| Crystal | Space group | System | Method | Remark | Highest optical phonon frequency at Γ [cm^-1] |
|---|---|---|---|---|---|
| In<sub>4</sub>P<sub>2</sub>AsSb | R3m, no. 160 | - | PET-OMat-S (machine-learned potential) | without LO-TO splitting | 296 |
| LiIrSe2 | R-3m | - | BEEF-vdW | without LO-TO splitting | 196 |
| Y<sub>2</sub>RhSi | Amm2, no. 38 | - | HSE06 | without LO-TO splitting | 313 |
| zinc-blende CoN | - | 9 GPa | AM05 | without LO-TO splitting | 679 |
| Ca<sub>2</sub>Sn<sub>2</sub>SiP | P4mm, no. 99 | - | PET-MAD-S 1.6 (machine-learned potential) | without LO-TO splitting | 339 |
| B3N2P | I-4m2 | at 9 GPa | PET-MAD-S 1.6 (machine-learned potential) | without LO-TO splitting | 1083 |
| VMoN | P4/nmm, no. 129 | in the unit cell of NbMoN | HSE06 | without LO-TO splitting | 583 |
| A15 V3Au | Pm-3n | +1.2% biaxial strain in the (001) plane | HSE06 | without LO-TO splitting | 273 |